Simulation summary

r2SCAN+U predicts that CuFe2O2F4 (P42nm) has a modulus of rigidity of 41 GPa and an E of 111 GPa.
r²SCAN predicts that GaCu3O6 (P2_1/c) has a mass per unit volume of 6.26 g/cm3, a formation energy ΔEcp relative to the most competing phases of 60 meV/atom and a cohesive energy (E_coh) of 4.09 eV per atom.
HSE06 predicts that ScMgRbS3 (Cmcm) has a computed minimum vertical gap between the valence and conduction bands of 3.53 eV.
r²SCAN predicts that FeAcGe2 (Cmcm) has a computed bandgap of 0.00 eV.
r²SCAN gives SnZnV6 (Pmm2) a V/N of 14.8 Å³/atom.
r2SCAN+U gives CrCuSrF6 (P2_12_12_1) a formation energy per atom of -3.01 eV per atom.
r2SCAN+rVV10 gives Cu3SiTe (P2/c) a formation energy per atom of -0.06 eV per atom.
r2SCAN, by a search for non-collinear orders predicts that IrFeO3 (P6_3/mmc) has a net magnetic moment (non-collinear calculation) of 0.00 μB per formula unit.
HSE06 fit to orders predicts that FeO (iron(II) oxide) (I4_1/acd) (transition: Néel) has a mean-field Néel temperature T_N from HSE06 energy mapping of 277 K, a HSE06 Weiss constant from a fit to ordered spin states of -354 K, a width of the magnon spectrum from mapping HSE06 energies of magnetic orders onto a spin model of 55 meV and a spin-wave velocity (HSE06, total-energy mapping) of 15.0 km/s. In experiments on FeO (Fm-3m), the Curie-Weiss temperature is -570 K (fcc magnetic ion lattice).
DFT (HSE06) gives Ag2Cu(SO4)F2 (Cm) (start: HSE06) an energy gap Eg of the HSE06 starting point for one-shot GW of 3.49 eV.
r²SCAN predicts that Pt8Fe2MnCrMo4 (P4/mmm) has a formation energy per atom of -0.39 eV per atom.
r²SCAN gives Pd3C2 (C2/m) a net magnetic moment μ of 0.00 μB/atom.
r2SCAN+rVV10 predicts that Be4As2S (I-4m2) has a mass per unit volume of 3.56 g/cm3, a formation energy ΔEcp relative to the most competing phases of 36 meV/atom and a cohesive energy (E_coh) of 3.99 eV per atom.
PBEsol+DMFT at 600 K predicts that CrVO4-type VPO4 (Cmcm) (double counting: following, bands: pbesol, kelvin: 600) has a relative contribution of one type of magnetic ion to the states at the poorer band edge (DMFT) of 88 %.
r²SCAN gives TaGa2O3 (P2_1/m) a V/N of 17.6 Å³/atom.
r²SCAN gives Y4MnN5 (Cmcm) a mass per unit volume of 5.86 g/cm3, a formation energy ΔEcp relative to the most competing phases of 231 meV/atom and a cohesive energy (E_coh) of 5.82 eV per atom.